Computed values

PBEsol gives Cr solute substituting for Mo at the 71° mixed dislocation with Burgers vector 1/2⟨111⟩ in Mo (Im3̄m) (dislocation with b = 1/2⟨111⟩ lying along ⟨111⟩ in the (110) slip plane, defect–image distance 8.1 Å along the line) a Cr nearest-neighbour distance in bulk of 2.68 Å and a Löwdin partial charge of Cr in bulk material of 0.32 e.